DFT results

According to r2SCAN+D3(BJ)-ATM+SOC, TiTa4Mo (No. 12) (uniaxial [100] strain of +0.75%) has a calculated band gap of 0.00 eV.

According to SevenNet-l3i5 (machine-learned potential), MoAg8 (No. 139) has a shear modulus (Hill average) of 27.54 GPa, a Young's modulus (Hill average) of 75.33 GPa, an elastic constant C11 of 137.6 GPa, an elastic constant C12 of 67.13 GPa, an elastic constant C13 of 83.68 GPa and an elastic constant C33 of 111.3 GPa.

According to LDA, SrLuAgSe3 (No. 63) (remark: doubtful: it includes the strain energy of another functional's geometry) has an energy of formation of -1.47 eV per atom.

According to LAK, Mg3Zn3Se5Te (No. 156) has a mean electron mass of 0.19 electron masses.

According to r2SCAN+rVV10, NiC2N2Se2 (No. 12) has a net moment of 0.29 μB per atom.

At the GGA-PBEsol level, MnPd2PtO6 (No. 65) shows a volume of 11.0 Å³ per atom.

At the GGA-PBEsol level, CsRbHfCl6 (No. 216) shows a static permittivity of 8.3.

According to MACE-MPA-0 (machine-learned potential), YZrP2 (P4/mmm) has an energy of formation of -1.46 eV per atom.

At the PET-OMAD-S (machine-learned potential) level, AlBP2 (No. 156) (uniaxial [1-100] strain of +1%) shows a volume of 15.8 Å³ per atom.

At the r²SCAN level, Cr2AlB (No. 194) (uniaxial [11-20] strain of +1.6%) shows a lattice constant c of 12.53 Å, a density of 5.197 g/cm³, a mean distance to the nearest neighbour of 2.154 Å, a shortest distance from Cr to its first shell of neighbours of 1.999 Å, a longest distance from Cr to its first shell of neighbours of 2.011 Å and a mean transverse strain of -0.411 %.

According to TM, Cu2ZnSnSe3Te (No. 8) ((001) in-plane biaxial strain of +1.2%) has a density of states within about 0.2 eV of the Fermi level of 0.060 states/eV per atom.

According to vdW-DF2, KGaF3 (No. 2) has a calculated band gap of 4.39 eV.